DFT results

Within GGA-PBEsol, Hf4CoAg [P4/mmm] is found to have a V/N of 18 Å³ per atom.

Within r²SCAN, InAlO<sub>3</sub> [R3m] (+1% uniaxial strain parallel to [11-20]) is found to have a c lattice constant of 17.90 Å, a ρ of 5.767 g cm⁻³, a mean nearest-neighbour (NN) spacing of 1.934 Å, a shortest In–X distance (X in the first shell) of 2.160 Å, a maximum distance from In to its first-shell neighbors of 2.190 Å and a mean transverse strain ε<sub>trans</sub> of -0.326 %.

Within GGA-PBEsol, MgCdS<sub>2</sub> [I-42d] is found to have a static dielectric constant of 8.

Within HSE, Hg2Ge2Bi3As [C2] is found to have a V/N of 32 Å³ per atom.